Crystal  Space group  System  Theory  Density of states within about 0.4 eV of the Fermi level [states/eV per atom]
Mg3AgIn12  No. 123  -  HSE  0.370
Mg2RuPt9  No. 123  neutral missing Mg atom (v_Mg), 24-atom simulation cell  r²SCAN  0.967
TaNbWCo9  No. 38  neutral Ta on the Co site (Ta_Co) (next to 8 Co, 2 Nb, 1 Ta and 1 W), 24-atom simulation cell  TM  0.833
LuCo3B2  P6/mmm  -  OFR2  0.600